First-principles data

At the LAK on r²SCAN geometries level, an O atom (bonded to 1 In and 2 Ga; 3.18 Å from the defect) at an O vacancy (charge 0; the missing O was bonded to 2 Ga and 1 Zn; nearest metals Zn at 1.3 Å, Ga at 1.5 Å, Ga at 2.9 Å, Ga at 3.2 Å and Ga at 3.3 Å) in amorphous In-Ga-Zn oxide (In:Ga:Zn = 1:4:1) (remark: such values missed their lab check; a learned potential made the glass) shows a ¹⁷O C_Q of 4.62 MHz.